Compound & Case & Theory & Remark & Result \\
\hline
N vacancy near the amorphous Al₂O₃/amorphous Si₃N₄ interface & z = 4.1 Å into a-Si₃N₄ (z = 0 at interface 2), bonding neighbors: 2 Si & r2SCAN & one site in one model; its rebonding leaves an atom further out short of a bond; not converged with the cell's size; the same calculation in HSE06 missed its lab check & effective correlation energy U (charge +2) -0.39 eV \\
Si_Al near the a-Al₂O₃/a-SiO₂ interface & z = 4.9 Å into a-Al₂O₃ (z = 0 at interface 2), bonding neighbors: 5 O & r2SCAN & one site in one model; includes a wider rearrangement of the stack; the same calculation in HSE06 missed its lab check & effective correlation energy U (charge +1) 4.95 eV \\
interstitial O at the interfaces of SiO₂ with both polar surfaces of 4H-SiC & 0.6 Å into the amorphous SiO2 from interface 2, the C face, (000-1), of 4H-SiC against SiO2, bonded to 1 C + 2 Si at charge +2, bonded to 2 Si at charge -2 & HISS & one site in one model; the same calculation in HSE06 missed its lab check & effective correlation energy U (charge 0) 4.34 eV; effective correlation energy U (charge -1) -0.29 eV \\
H_i in the interfacial region of SiO₂ on Si(111) & 0.8 Å deep in the Si from interface 1, bonds to 2 Si at charge +1 vs. 1 Si at charge -1 & HSE06 & one site in one model; its depth differs with its charge; this method missed its lab check & effective correlation energy U (charge 0) -0.26 eV \\
Ga_i near the amorphous SiO₂/amorphous InGaZnO₄ interface, model 2 & 0.5 Å into the amorphous InGaZnO4 from interface 2, bonded to 5 O at charge +3, bonded to 1 In + 3 O at charge +1 & TASK & one site in one model; includes a wider rearrangement of the stack; the defect moves or rebonds away from this site; not converged with the cell's size; its depth differs with its charge; the same calculation in HSE06 missed its lab check & effective correlation energy U (charge +2) -1.58 eV \\
O interstitial in an amorphous In-Zn mixed oxide (In:Zn = 5:1 by moles of metal) & at a site where it relaxes in charge state 0 to a peroxide ion, with O–In bonds of 2.19, 2.20 and 2.64 Å on one O and 2.13 and 2.29 Å on the other & HSE06 (relaxed in HSE06) & a learned potential made the glass; not checked against measurements, and a related check on crystals missed; one site in one model; includes a lasting rearrangement of the glass; a lower form of another sort isn't counted & effective correlation energy U -0.81 eV \\
single N-for-O substitution in an amorphous oxide with cation composition In:Ga:Zn = 1:2:1 & site: O, original bonds: O–Ga 1.82 Å, O–Ga 1.87 Å, O–In 2.08 Å & HISS & a learned potential made the glass; not checked against measurements, and a related check on crystals missed; a single hole may be bound too weakly; one site in one model; includes a lasting rearrangement of the glass & effective correlation energy U 0.99 eV \\
interstitial H near the interface of pseudomorphic In0.5Ga0.5P on GaAs(001) & 5.3 Å into the In0.5Ga0.5P from interface 1, bonded to 1 P at charge +1, bonded to 1 Ga at charge -1 & TASK & one site in one model; its depth differs with its charge; the same calculation in HSE06 missed its lab check & effective correlation energy U (charge 0) -0.82 eV \\
V_As centre in the near-interface region of Al₂O₃ on cation-terminated In₀.₅Ga₀.₅As(001) & 7.9 Å into the In₀.₅Ga₀.₅As from interface 1, the upper cation-terminated (001) face of In₀.₅Ga₀.₅As against Al₂O₃, site bonded to 2 Ga + 2 In & r2SCAN & one site in one model; not converged with the cell's size; the same calculation in HSE06 missed its lab check & effective correlation energy U (charge 0) -0.04 eV; effective correlation energy U (charge -1) 0.40 eV \\
oxygen interstitial close to the amorphous HfO₂/amorphous SiO₂ interface & host a-HfO₂, depth from interface 1: 5.3 Å, bonded neighbors: 2 O at q = +2, 3 Hf at q = -2 & HISS & one site in one model; the defect moves or rebonds away from this site; not converged with the cell's size; the same calculation in HSE06 missed its lab check & effective correlation energy U (charge +1) -0.56 eV; effective correlation energy U (charge 0) 1.54 eV; effective correlation energy U (charge -1) -1.23 eV \\
oxygen vacancy near the Si₄O₅N₂/Si(001) interface & z = 4.7 Å into a-Si₄O₅N₂ (z = 0 at interface 1), bonding neighbors: 2 Si & HISS & one site in one model; the defect moves or rebonds away from this site; its rebonding leaves an atom further out short of a bond; not converged with the cell's size; the same calculation in HSE06 missed its lab check & effective correlation energy U (charge +1) 0.93 eV \\
a Ge vacancy near the interface of HfO2 on Ge(001) & 1.8 Å into the Ge from interface 1, the upper (001) face of Ge against HfO2, at a site bonded to 4 Ge & HISS & one site in one model; includes a wider rearrangement of the stack; not converged with the cell's size; the same calculation in HSE06 missed its lab check & effective correlation energy U (charge 0) -2.12 eV; effective correlation energy U (charge -1) 0.34 eV; effective correlation energy U (charge -2) 1.92 eV; effective correlation energy U (charge -3) -1.09 eV \\